Calculated properties

## B2NP(11-20) (P3m1), thickness t = 5.8 Å
DFT-PBEsol results
γ_surf: -0.17 J/m²